First-principles data

Q: What does r2SCAN+rVV10 give for the band of the bend of GaH bonded to three N (mixed with the wag of H bonded to two Ga; 2 modes per cell) at the reacting site after the step H2(g) → H* + H* (at an adatom and the nearest rest atom (bare Ga and bare Ga)) on clean GaN(0001)-2×2 with Ga adatoms (lateral cell size 1.0 nm²) (remark: not checked against measurements; the product may have lower forms; less sure, as it couples to atoms that were held)?
A: The infrared intensity (per cell, field normal to the surface) is 0.0 km/mol.

Task: estimate the ωB97X-D3(BJ) result for gaseous ClF2⁺ (singlet, cation of: chlorine difluoride).
Answer: Cl-F distance (center to ligand) 1.538 Å and F-Cl-F angle 102 degrees

Q: What does CCSD(T)//ωB97X-D3(BJ) give for gaseous HCO (name: formyl radical) (remark: not checked against measurements)?
A: The vertical ionization energy is 9.22 eV, the adiabatic electron affinity is 0.31 eV and the anion vertical detachment energy is 0.56 eV.

Task: estimate the HSE06 on r2SCAN geometries result for an O atom (bonded to 2 In and 2 Zn at 1.98 to 2.21 Å) (the lower in coupling of 2 such) in amorphous In-Ga-Zn-O (In:Ga:Zn = 3:1:2) (quenched, defect-free, sample ID 2) (remark: such values missed their lab check; a learned potential made the glass).
Answer: quadrupole coupling C_Q of ¹⁷O -1.79 MHz

Q: What does ωB97M-V/SMD//B3LYP-D4 with no outer waters give for [Cu(C3H4N2)(H2O)3]+ in aqueous media (roughly seesaw, singlet, ligand bound by 1 ring N, protonated at ring N; ligand, in any protonation state: pyrazole)?
A: The Wiberg bond order from Cu to the ligand's ring N is 0.26, the lowest Wiberg bond order from Cu to water is 0.04 and the highest Wiberg bond order from Cu to water is 0.15.

Task: estimate the optB88-vdW//rev-vdW-DF2 result for N2H4 adsorbed on Mo/N-terminated β-Mo2N(001) (remark: the same calculation in rev-vdW-DF2 missed its lab check).
Answer: adsorption energy (negative if bound) -1.79 eV and formation energy (against NH3(g) and H2(g)) 0.09 eV

Q: What does PBE0-D3(BJ) give for gaseous LaCl2(SMe)?
A: The dipole moment is 1.90 D, the HOMO energy is -7.19 eV, the calculated HOMO-LUMO gap is 4.85 eV, the zero-point energy is 105.4 kJ/mol, the standard entropy at 298 K is 413 J/(mol K) and the harmonic wavenumber of the strongest infrared band is 318 cm-1.

Task: estimate the RPBE//r2SCAN+rVV10 result for the reaction Ni* + AlCl3(g) → [1 Al in Ni's place, with 1 Cl adsorbed]* + NiCl2(g) at a top Ni atom (originally bonded to 5 O) on pristine NiO(100) surface (lateral cell area of 1.38 nm²) (remark: not checked against measurements).
Answer: reaction energy of the conversion -1.12 eV

Q: What does HSE06-D3(BJ)//r2SCAN+rVV10 give for the etch step (*O)2Si(OH)2 + H2O(g) + H2O(g) → (*O)Si(OH)3 + *OH + H2O(g) (H2O breaking the Si-O back bond, with a second H2O as the proton's relay; once the site has reacted with 1 H2O) on hydroxylated α-cristobalite SiO2(101) surface with a single-silanol density of 4.9 OH/nm² (lateral cell area of 1.63 nm²) (remark: r2SCAN+rVV10 missed its lab check on barriers; a higher saddle may lie on the way)?
A: The activation barrier (from the adsorbed state) is 1.38 eV, the transition-state energy (relative to the separated reactants) is -0.01 eV and the reverse barrier (from the adsorbed products) is 0.76 eV.

Task: estimate the ωB97M-V//ωB97X-D3(BJ) result for H atom loss from gas-phase TiHCl⁻ to give TiCl⁻ (remark: not checked against measurements; a ground state's spin is unsure).
Answer: dissociation energy at 0 K 2.59 eV

Task: estimate the r²SCAN result for an O atom (bonded to 3 In and 1 Ga; 2.73 Å from the defect) at interstitial H (charge -1; as H on metal; nearest metals Zn at 1.6 Å, In at 1.8 Å, In at 3.0 Å, Ga at 3.2 Å and In at 3.2 Å) in amorphous In-Ga-Zn oxide (In:Ga:Zn = 4:1:1) (remark: not checked against measurements; a learned potential made the glass; usually not the lowest form at this charge; without the cell's charged background, about 0.2 eV higher per unit of positive charge; with the core hole its sign may differ).
Answer: initial-state O 1s binding-energy shift (relative to its element's mean in the defect-free film) 0.38 eV and initial-state O 1s binding-energy shift (relative to the same atom without the defect) -0.26 eV

Q: What does r²SCAN give for a Si_Ga-N_O pair in indium gallium zinc oxide InGaZnO4 (P2/m) (cation-ordered cell, minimum-energy defect configuration for every charge state) (remark: one charge would lose its carrier to a band; not checked against measurements)?
A: The transition level above valence band (+2/+1) is -0.53 eV, the pressure coefficient of the transition level's height above the valence band (+2/+1) is -34 meV/GPa and the pressure coefficient of the transition level's depth below the conduction band (+2/+1) is 54 meV/GPa.